[r2SCAN on r2SCAN+rVV10 geometries] free-standing ZrO2 slab (parent phase: monoclinic P21/c, orientation: (-111), cation layers: 6), bare, doped with 2 Nd for Zr and 1 O vacancy per 44 Å² cell, dopants in the outermost cation layer (remark: not checked against measurements): solution energy (taking up hexagonal Nd2O3 and giving off monoclinic ZrO2) = -0.423 eV per Nd, change on doping in the vacuum-level step (face near the dopants minus far face) = -1.29 eV